DFT (r2SCAN) gives BaFeS2O8 (P-3m1) (-1.5% uniaxial deformation along [0001]) a largest local spin magnetic moment μ_spin of 3.593 μ_B, an E_strain of 0.606 meV/atom and a uniaxial stress (+ tensile, − compressive) of -0.897 GPa.

PBEsol+U gives Na3Mn2BiO6 (C2/m) (under an applied pressure of 10 GPa) a largest local spin magnetic moment μ_spin of 3.632 μ_B.

hybrid DFT (HSE06) predicts that BaV3O8 (C2/m) ((001) in-plane biaxial strain of +2%, no out-of-plane cell relaxation) has a largest local spin magnetic moment μ_spin of 0.942 μ_B.

DFT (r2SCAN) predicts that Hf6MnAsP (P-6) (ferromagnetic (10-10) sheets with alternating magnetization) (remark: doubtful) has a largest local spin magnetic moment μ_spin of 1.942 μ_B.

hybrid DFT (HSE06) gives Ag2CuF4 (Cmce) ((001) in-plane biaxial strain of +1%, no out-of-plane cell relaxation) a largest local spin magnetic moment μ_spin of 0.768 μ_B.

PBEsol+U gives LaMnSbO6 (P312) ((0001) in-plane biaxial strain of +2%, no out-of-plane cell relaxation) a largest local spin magnetic moment μ_spin of 3.098 μ_B.

PBE+U gives GdMn5P3 (Cmcm) a largest local spin magnetic moment μ_spin of 6.920 μ_B.

optB88-vdW predicts that BaLaFe4O7 (I-4) has a largest local spin magnetic moment μ_spin of 3.657 μ_B.

SCAN+rVV10 gives beta-oxygen a largest local spin magnetic moment μ_spin of 0.832 μ_B.

hybrid DFT (HSE06) gives a sheet of chromium(III) oxychloride (CrOCl) (-1% in-plane uniaxial strain perpendicular to the shortest lattice vector) a largest local spin magnetic moment μ_spin of 2.910 μ_B.

HISS gives CsKReBr6 (F-43m) (remark: not the ground state) a largest local spin magnetic moment μ_spin of 2.105 μ_B.

DFT (PBEsol) gives UPt2Si2 (I4/mmm) a largest local spin magnetic moment μ_spin of 1.944 μ_B. Experimentally, UPt2Si2 (P4/nmm) has an ordered moment of 1.67 μB (for U).

hybrid DFT (HSE06) predicts that Ba4TiRuO8 (Cmmm) (-1% uniaxial deformation along [010]) has a largest local spin magnetic moment μ_spin of 1.475 μ_B.

optB86b-vdW gives Mg2MnPN4 (Fmm2) a largest local spin magnetic moment μ_spin of 3.352 μ_B.

DFT (PBEsol) gives Zr2Mn6B (Fm-3m) (parallel spin configuration) a largest local spin magnetic moment μ_spin of 1.835 μ_B, an electronic density of states near the Fermi level (within about 0.2 eV) of 1.014 states/eV per atom and a spin polarization P close to the Fermi level of -35.78 %.

BLYP gives BaMoV2O8 (P-3m1) a largest local spin magnetic moment μ_spin of 0.743 μ_B.